At the RPBE//rev-vdW-DF2 level, SiH2F2(ads) → SiHF2(ads) + H(ads) on the Rh(100) surface (remark: it probably has a faster way to split; no saddle was found on the path; a reactant or product has no intact minimum) shows an energy of the proposed path's top relative to the gas-phase reactant of 0.12 eV.